rhombohedral Ca3Ag2In7 in R-3m / r²SCAN / calculated band-gap energy: 0.0 eV